First-principles data

Compound & Space group & System & Method & Valence band maximum below the vacuum level [eV] \\
\hline
Pt2SSe3 & - & neutral platinum-on-selenium antisite defect (site 1 of 2) in a sheet, 24-atom cell & rVV10 & 5.9 \\
Cs2AuMnBr6(100) & I4/mmm & 11.6 Å film & r2SCAN meta-GGA & 6.5 \\
sodium tetraiodoaluminate(100) & I-4 & 7.1 Å film & DFT-LDA & 6.7 \\
Na2MgSnSe4(100) & I-4 & 6.9 Å film & HSE06 hybrid DFT & 6.4 \\
RaGa2Br6 & R3 & sheet, 1 layer & rVV10 & 6.9 \\
InAlS2 & C2 & (100) surface, 15.0 Å film & DFT (PBEsol) & 4.7 \\
AgCd2AlS4(100) & I-42m & 14.3 Å film & HSE03 & 6.8 \\
Y2CN2O2(11-20) & P-3m1 & 9.2 Å film & r2SCAN meta-GGA & 4.7 \\
SiTe & C2 & sheet, 3 layers & vdW-DF-cx & 4.2 \\
CsMnBiCl6(11-20) & P312 & 10.2 Å film & HSE06 hybrid DFT & 7.2 \\
Ti2PdS6 & P-1 & two-dimensional structure, 2 layers & HSE12 & 6.4 \\
Sb2OSSe & C2/m & two-dimensional structure, 2 layers & HSE06+D3 & 5.6 \\